Computed values

Formula; Space group; Case; Theory; Remark; Result
near-interfacial V_O in an amorphous Al2O3/InGaZnO4 bilayer, both layers amorphous; -; 0.7 Å into the amorphous InGaZnO4 from interface 2, total charge +1, reaction: H in the O vacancy → the vacancy + H on a nearby anion; HISS + transition-state theory with a kT/h prefactor; "one path at one site in one model; may include a change elsewhere in the stack; not checked against measurements"; "base-10 logarithm of the zero-point-corrected forward rate in s⁻¹ at 125 °C -12.7; base-10 logarithm of the zero-point-corrected forward rate in s⁻¹ at 400 °C -2.0; log10 of the ZPE-corrected reverse rate constant in s⁻¹ at 125 °C 1.7; log10 of the ZPE-corrected reverse rate constant in s⁻¹ at 400 °C 6.5"
tungsten-doped monoclinic Hf0.5Zr0.5O2, S.G. P21/c, cation-site fractions 12.5% W and 6.25% compensating vacancies; -; fully relaxed, single Zr14Hf12W4O64 SQS; PBEsol; -; "one third of the trace of the static dielectric tensor at fixed strain 20.1; minimum principal value of the static relative permittivity tensor at fixed strain 17.6; intermediate principal component of the static permittivity tensor (clamped) 20.7; ε_max^S (static, largest principal value) 22.0"
interstitial F in a stack of amorphous HfO2 between Ru(0001) electrodes; -; 2.1 Å from the electrode's outer plane at interface 1, 10.5×10¹³ per cm²; r2SCAN; one site in one model; "Bader electron transfer from the defect to the electrode -0.58; nearest-neighbour distance of the F atom (F–Hf) 2.12 angstrom; Q_Bader(F) -0.78 e"
hydroxylated monoclinic HfO2(-111), with 2.3 terminal OH and 2.3 bridging OH per nm²; -; "band of the skeletal bend at C bonded to C and three F (mixed with the skeletal bend at C bonded to C and two O; antisymmetric C-F stretch of CF bonded to C and two F; the 2nd highest in wavenumber of 4 such; one mode per cell) at the reacting site after the step OH* + CF3COOH → O2CCF3* + H2O, 1.3 nm² cell"; PBEsol; "such values missed their lab check in r2SCAN+rVV10; the product may have lower forms"; band position (harmonic approximation) 598 cm-1
Cl–W pair (neutral atoms, isolated); -; energetically lowest electronic state obtained; scalar-relativistic r²SCAN; -; "highest occupied molecular orbital (HOMO) energy at r = 0.7 Å -5.01 eV; highest occupied molecular orbital (HOMO) energy at r = 0.8 Å -4.84 eV; highest occupied molecular orbital (HOMO) energy at r = 0.9 Å -4.09 eV; highest occupied molecular orbital (HOMO) energy at r = 1 Å -3.82 eV; highest occupied molecular orbital (HOMO) energy at r = 1.1 Å -4.15 eV; highest occupied molecular orbital (HOMO) energy at r = 1.2 Å -4.16 eV"
isolated Na atom on defective free-standing ML InSe (one V_Se, upper face); -; -; r²SCAN+rVV10; not checked against measurements; "through-layer migration barrier for an atom landing on the upper face, relative to its landing site 2.04 eV; Ea for penetration of the sheet from below, from the landing site 2.30 eV"
electron-impact cracking of CH3 gas to CH2⁺ + H + 2e⁻; -; -; ωB97M-V//ωB97X-D3(BJ); not checked against measurements; 0 K thermochemical threshold energy 14.99 eV
dissociation of adsorbed CH3C(CH2)(CH3)N into adsorbed CH3C(CH2)CH3 and N on Mo(321); -; -; rev-vdW-DF2; -; "d(C–N) at the transition state for the bond being cleaved 2.08 angstrom; magnitude of the imaginary frequency at the transition state in the rigid-slab approximation 257 cm-1; total net Bader charge of the adsorbed species in the TS geometry -1.40 e; ΔE_ZPE‡ for the forward reaction -0.06 eV"
gas-phase ligand exchange Ru(Me-amd)2(CO)2 + BH3 → RuH(Me-amd)(CO)2 + BH2N(C(CH3)(NCH3))(CH3); -; Me-amd: N,N'-dimethylacetamidinate; ωB97M-V//ωB97X-D3(BJ); -; "Eckart tunneling correction factor for the highest transition state at 100 °C 1; Eckart tunneling correction factor for the highest transition state at 200 °C 1; Eckart tunneling correction factor for the highest transition state at 300 °C 1; Eckart tunneling correction factor for the highest transition state at 400 °C 1"
Br–Ba pair (neutral atoms, isolated); -; energies in the center-of-mass system, collision at zero impact parameter, lowest state found; scalar-relativistic CCSD(T); not checked against measurements; closest-approach distance at 3000 eV 0.4859 angstrom
Ir on Pt's site beside a vacancy of Se in free-standing monolayer 1T-PtSe2; -; -; dielectric-dependent range-separated hybrid r²SCAN; -; "favoured charge state q for EF in the middle of the gap 0.00 e; highest stable charge state 1 e; minimum stable defect charge q_min -1 e"
Mg2Pb; Pnma, orthorhombic; at the r2SCAN equilibrium geometry, lattice constants ordered b < a < c; HSE06; -; G/A (ballistic) across (111) 0.283 ×10¹⁵ S/m²
w-ZnO(10-10) (wurtzite) following HCl adsorption on the clean surface to θ = 3.0 nm⁻²; -; surface area of 1.34 nm² per cell; r²SCAN+rVV10; -; change in vacuum level on surface modification, aligned to the potential in the slab interior 0.73 eV
ZB GaAs; -; Al interstitial, defect charge +3, carrier-phonon scattering not included; HSE06 (partly with r²SCAN force constants) + T-matrix and Boltzmann transport; "the same calculation in r2SCAN missed its lab check on dopants that give free carriers; the defect's scattering is probably a little low"; "critical defect concentration for a 10% drop in κL at 300 K 1.1e+19 per cm³; critical defect concentration for a 50% drop in κL at 300 K 1.8e+20 per cm³"
Ta2C; P-3m1; Si migration by the vacancy mechanism, on Ta's site, paired with a vacancy of Ta; r2SCAN; this method missed its lab check; diffusion activation energy at constant vacancy concentration 2.58 eV
amorphous In-Ga-O with In:Ga = 2:1; -; "O atom (bonded to 2 In and 1 Ga; 3.26 Å from the defect) at an O vacancy (charge 0; the missing O was bonded to 2 In and 1 Ga; nearest metals In at 1.5 Å, In at 1.8 Å, Ga at 1.9 Å, Ga at 3.5 Å and In at 3.6 Å)"; r2SCAN; "such values missed their lab check; a learned potential made the glass"; "¹⁷O QCC (C_Q) 4.48 MHz; electric-field-gradient (EFG) asymmetry η 0.22"
CN substituting for S in freestanding monolayer 2H-WS2; -; -; r²SCAN+rVV10; not checked against measurements; formation energy when neutral (from graphite, N2 gas and α-S) 3.77 eV
near-interfacial As DB site (backed by one In and two Ga) with fluorine added to it in the Al2O3/In0.5Ga0.5As(110) heterostructure; -; 0.6 Å from interface 1 into the In0.5Ga0.5As, whose upper (110) face abuts Al2O3; TASK; "one site in one model; one charge is only metastable; a lower structure may be missing; the passivant doesn't stay bonded at the defect; the defect moves or rebonds away from this site; the same calculation in HSE06 missed its lab check"; "Et − Ev (0/-1), In0.5Ga0.5As -0.10 eV; Et − Ev (0/-2), In0.5Ga0.5As -0.29 eV; Et − Ev (-1/-2), In0.5Ga0.5As -0.48 eV"
Be–Ag pair (neutral atoms, isolated); -; lowest-lying state found, measured from the free-atom dissociation limit; scalar-relativistic LDA; not checked against measurements; "interaction energy at a separation of 0.125 Å 8634.0 eV; interaction energy at a separation of 0.15 Å 6264.3 eV; interaction energy at a separation of 0.2 Å 3704.2 eV; interaction energy at a separation of 0.25 Å 2380.4 eV; interaction energy at a separation of 0.3 Å 1577.1 eV; interaction energy at a separation of 0.35 Å 1074.5 eV"
CoSi2; Fm-3m, cubic; -; r²SCAN + defect scattering theory; not checked against measurements; "dilute-limit defect resistivity per 1 at.% Co excess, compensated by interstitial Co (Co_i) 7.53 μΩ-cm; residual resistivity per at.% excess Si in the dilute limit, with Si_Co antisite defects 7.26 μΩ-cm"
antipolar Pbca polymorph of HfO2 co-substituted with aluminum (3.12% of metal sites) and scandium (3.12% of metal sites) and compensated by oxygen vacancies (1.56% of oxygen sites); -; fully relaxed, single Hf30AlScO63 SQS; r2SCAN; not checked against measurements; energy referenced to the polar Pca21 structure -11.1 meV per formula unit
the gas-phase ion-pair formation e⁻ + AlMe(OiPr) → AlMe⁺ + OiPr⁻ + e⁻; -; -; ωB97M-V//ωB97X-D3(BJ); not checked against measurements; 0 K thermochemical threshold energy 9.28 eV
one Y atom on free-standing graphene with a single C vacancy; -; -; rev-vdW-DF2 on r²SCAN+rVV10 geometries; the same calculation in r2SCAN+rVV10 missed its lab check; "−ΔE_ads at the most stable site, relative to the free atom 6.34 eV; saddle-point energy for permeation relative to the free atom -1.02 eV; most favourable site energy, adatom on the perfect sheet taken as zero -4.65 eV; transition-state energy of through-layer migration, adatom on the pristine layer as reference 0.68 eV"
fragmentation of an isolated Zr(GeH3)Cl3 molecule into ZrCl3⁻ and GeH3 upon electron attachment; -; -; PBE0-D3(BJ)//ωB97X-D3(BJ); "not checked against measurements; a ground state's spin is unsure"; 0 K thermochemical threshold energy 1.03 eV
fluorine-passivated β-Ga2O3(010) with 11.6 fluorine atoms per nm²; -; reaction Ga* + F* + HI(g) → GaI* + HF(g) at a top Ga atom (originally bonded to 3 F and 2 O), surface area of 1.37 nm² per cell; RPBE//r²SCAN+rVV10; "not checked against measurements; the surface is metastable, as it has a lower form"; energy change on ligand uptake -0.49 eV
H2* + F* → HF* + H* on the mixed aluminum–iridium-terminated (110) surface of IrAl; -; -; harmonic transition-state theory on optB88-vdW//rev-vdW-DF2; "the same calculation in rev-vdW-DF2 missed its lab check on barriers; only an estimate, as no saddle converged"; "log10 of the forward rate coefficient in s⁻¹ per surface site at 200 °C, for unit coverages of the reactants 8.3; log10 of the forward rate coefficient in s⁻¹ per surface site at 300 °C, for unit coverages of the reactants 8.7; log10 of the forward rate coefficient in s⁻¹ per surface site at 400 °C, for unit coverages of the reactants 8.9; log10 of the reverse rate constant in s⁻¹ at 300 °C, per site at unit coverages 11.3"
zinc-blende AlP; F-43m, cubic; Be-on-Al substitution, charge state -1; PBEsol; -; diagonal element of the isotropic on-site force-constant matrix of Be 7.4 eV/Å²
Sr2Bi3; Pnna; r2SCAN structure, axes c < b < a; LAK; without dispersion, so weakly bound layers or chains may lie too far apart; "a-axis ρ₀λ figure of merit in the constant-mean-free-path approximation 145 ×10⁻¹⁶ Ω m²; b-axis ρ₀λ figure of merit in the constant-mean-free-path approximation 29.5 ×10⁻¹⁶ Ω m²; (ρ₀λ)_c, constant mean free path 32.2 ×10⁻¹⁶ Ω m²; ρλ product (constant mean free path, from the direction-averaged conductivity) 41.7 ×10⁻¹⁶ Ω m²"
the gas-phase dissociative electron attachment e⁻ + MnI(CO)3 → Mn(CO)3⁻ + I; -; -; PBE0-D3(BJ)//ωB97X-D3(BJ); "not checked against measurements; the double hybrid and the other functionals disagree; a ground state's spin is unsure"; 0 K thermochemical threshold energy 1.36 eV
gas-phase ion-pair formation e⁻ + SeMeBr → SeBr⁻ + CH3⁺ + e⁻; -; -; B2GP-PLYP-D3(BJ)//ωB97X-D3(BJ); not checked against measurements; 0 K thermochemical threshold energy 9.87 eV
the reaction Si2H6* → SiH3SiH2* + H* on Si-terminated HfSi(210) (axes b < c < a); -; -; RPBE//rev-vdW-DF2; not checked against measurements; surface reaction energy ΔE, each adsorbate in its own cell -0.40 eV
reaction Si3H8* → SiH3SiHSiH3* + H* on Ru/Si-terminated CsCl-type RuSi(110) precovered with 1.2 dmbd per nm²; -; 1.7 nm² cell, dmbd: 2,3-dimethylbutadiene; harmonic transition-state theory on rev-vdW-DF2; "this method missed its lab check on clean surfaces' barriers; a bond is so stretched that an adsorbate may be little more than its pieces; an adsorbed state may be short-lived; the surface itself rearranges"; log10 of the reverse rate constant in s⁻¹ at 300 °C, per site at unit coverages 9.5